DFT results

We ran rMS-RPBEl on Sn<sub>2</sub>GeSi (space group Pmm2) (-0.75% uniaxial strain along [010]) and found that its density of states N(E) averaged over approximately E<sub>F</sub> ± 0.2 eV is 0.043 states/eV per atom, its E<sub>strain</sub> is 0.584 meV/atom and its tension-positive uniaxial stress is -0.805 GPa.